Calculated properties

- As1 La1 Mn1, (100) surface slab, ≈8-Å-thick layer, indices in the ordered crystal's lattice basis: PBE+U density of states within about 0.2 eV of the Fermi level 0.882 states/eV per atom, spin polarisation near the Fermi level -16.71 %, largest spin moment on one atom 1.876 μB
- Ag1 Cl5 Na4 in Immm, (100)-oriented surface, slab thickness = 8.0 Å: PBE+D3 (remark: doubtful: it includes the strain energy of another functional's geometry) surface energy 0.48 J/m2
- In1 P1, neutral missing phosphorus atom, 32-atom simulation cell, P-rich chemical potentials: SevenNet-l3i5 (machine-learned potential) formation energy 2.16 eV
- Ge3 N6 P2 Sn3 in P-6: MACE-MPA-0 (machine-learned potential) elastic constant C11 54.79 GPa, elastic constant C12 110.8 GPa, elastic constant C13 42.86 GPa, elastic constant C33 176.1 GPa, elastic constant C44 23.10 GPa, highest zone-centre vibration of the computed cell 664.0 cm⁻¹